DFT results

Formula	Case	Theory	Remark	0 K thermochemical limit for the reaction [eV]
the gas-phase dissociative ionization e⁻ + SiFBrI2 → SiFBrI⁺ + I + 2 e⁻	-	ωB97M-V//ωB97X-D3(BJ)	not checked against measurements	10.69
gas-phase dissociative ionization e⁻ + SiCl3(OtBu) → SiCl2(OtBu)⁺ + Cl + 2 e⁻	-	ωB97M-V//ωB97X-D3(BJ)	not checked against measurements	11.72
gas-phase dissociative ionization e⁻ + Ru(MeCp)(NH2) → Ru(NH2) + MeCp⁺ + 2 e⁻	-	ωB97M-V//ωB97X-D3(BJ)	not checked against measurements; a ground state's spin is unsure	12.38
gas-phase CO⁺ formation via e⁻ + AgCl(CO) → AgCl + CO⁺ + 2e⁻	-	CCSD(T)//ωB97X-D3(BJ)	not checked against measurements	15.12
the gas-phase dissociative electron attachment e⁻ + CFClI2 → CFI2⁻ + Cl	-	r2SCAN-D4//ωB97X-D3(BJ)	not checked against measurements	0.47
gas-phase ion-pair formation e⁻ + TiCp(NH2)2 → Ti(NH2)2⁺ + Cp⁻ + e⁻	-	r2SCAN-D4//ωB97X-D3(BJ)	not checked against measurements	8.77
reaction VO2(OH)(g) + e⁻ → VO(OH)⁺(g) + O(g) + 2e⁻	-	B2GP-PLYP-D3(BJ)//ωB97X-D3(BJ)	not checked against measurements	14.13
electron-impact ion-pair formation from gas-phase XeF2 giving XeF⁺ and F⁻	-	PBE0-D3(BJ)//ωB97X-D3(BJ)	not checked against measurements	9.62
gas-phase dissociative ionization e⁻ + GaCl(OiPr) → Ga(OiPr) + Cl⁺ + 2 e⁻	-	PBE0-D3(BJ)//ωB97X-D3(BJ)	not checked against measurements	15.22
non-resonant production of the B⁺/Br⁻ ion pair by electron impact on gaseous BBr	-	ωB97M-V//ωB97X-D3(BJ)	not checked against measurements	9.39
gas-phase ion-pair formation e⁻ + GaMe2(iBu) → GaMe(iBu)⁺ + CH3⁻ + e⁻	-	PBE0-D3(BJ)//ωB97X-D3(BJ)	not checked against measurements	8.82
F-loss channel forming TaF⁻ in DEA to gaseous TaF2	-	ωB97M-V//ωB97X-D3(BJ)	not checked against measurements; a ground state's spin is unsure	5.83
gas-phase dissociative electron attachment e⁻ + MoMeF3 → MoMeF2 + F⁻	-	B2GP-PLYP-D3(BJ)//ωB97X-D3(BJ)	not checked against measurements	1.73
gas-phase electron-impact dissociative ionization LuOCl + e⁻ → O⁺ + LuCl + 2e⁻	-	PBE0-D3(BJ)//ωB97X-D3(BJ)	not checked against measurements	19.37
the gas-phase dissociative ionization e⁻ + MnI3 → MnI2 + I⁺ + 2 e⁻	-	CCSD(T)//ωB97X-D3(BJ)	not checked against measurements; includes a large, rough spin-orbit shift	10.92
reaction HfH2F(g) + e⁻ → HfHF⁺(g) + H(g) + 2e⁻	-	r2SCAN-D4//ωB97X-D3(BJ)	not checked against measurements; a structure keeps a stray imaginary mode	10.36
F-loss channel forming AsOF2⁻ in DEA to gaseous AsOF3	-	PBE0-D3(BJ)//ωB97X-D3(BJ)	not checked against measurements	0.22
gas-phase ion-pair process e + HOCH2CH2OH → CH2OH⁺ + CH2OH⁻ + e	parent molecule: ethylene glycol	PBE0-D3(BJ)//ωB97X-D3(BJ)	not checked against measurements	11.49
the gas-phase dissociative ionization e⁻ + BCl2(OEt) → BCl2 + OEt⁺ (rearranged) + 2 e⁻	-	B2GP-PLYP-D3(BJ)//ωB97X-D3(BJ)	not checked against measurements	12.09
reaction SiH(OH)3(g) + e⁻ → SiH(OH)2(g) + OH⁻(g)	-	B2GP-PLYP-D3(BJ)//ωB97X-D3(BJ)	not checked against measurements	4.00
reaction S(NH2)2(g) + e⁻ → H2NS(g) + NH2⁻(g)	-	ωB97M-V//ωB97X-D3(BJ)	not checked against measurements	1.88
gas-phase dissociative electron attachment e⁻ + Sn(O)Me → SnO + CH3⁻	-	CCSD(T)//ωB97X-D3(BJ)	not checked against measurements	0.34
gas-phase dissociative electron attachment e⁻ + CuCp(SMe2) → Cu(SMe2) + Cp⁻	-	ωB97M-V//ωB97X-D3(BJ)	not checked against measurements	1.64
gas-phase electron-impact dissociative ionization AsOF2 + e⁻ → O⁺ + AsF2 + 2e⁻	-	CCSD(T)//ωB97X-D3(BJ)	not checked against measurements	16.90
gas-phase dissociative ionization e⁻ + GaH3(SMe2) → GaH2(SMe2) + H⁺ + 2 e⁻	-	ωB97M-V//ωB97X-D3(BJ)	not checked against measurements	16.94
gas-phase dissociative ionization e⁻ + TaCl4(OSiMe3) → TaCl4 + OSiMe3⁺ (rearranged) + 2 e⁻	-	PBE0-D3(BJ)//ωB97X-D3(BJ)	not checked against measurements	10.86
gas-phase ion-pair formation e⁻ + HfF4(thf) → HfF4⁻ + THF⁺ + e⁻	thf: tetrahydrofuran	r2SCAN-D4//ωB97X-D3(BJ)	not checked against measurements	9.51
gas-phase dissociative ionization e⁻ + GaMe(iBu) → GaMe⁺ + iBu + 2 e⁻	-	ωB97M-V//ωB97X-D3(BJ)	not checked against measurements	9.05
reaction NbF4Cl(g) + e⁻ → NbF4⁺(g) + Cl(g) + 2e⁻	-	r2SCAN-D4//ωB97X-D3(BJ)	not checked against measurements	11.86
the gas-phase dissociative ionization e⁻ + MoCpF2 → MoF2 + Cp⁺ + 2 e⁻	-	ωB97M-V//ωB97X-D3(BJ)	not checked against measurements; a ground state's spin is unsure	11.89
reaction FeH(CO)3(g) + e⁻ → FeH(CO)2⁺(g) + CO(g) + 2e⁻	-	PBE0-D3(BJ)//ωB97X-D3(BJ)	not checked against measurements; a ground state's spin is unsure; a structure keeps a stray imaginary mode	9.08
gas-phase dissociative ionization e⁻ + HfCl(OMe)2 → HfCl(OMe) + OCH3⁺ (rearranged) + 2 e⁻	-	CCSD(T)//ωB97X-D3(BJ)	not checked against measurements; the spin-orbit correction may lower a closed shell slightly too much	12.14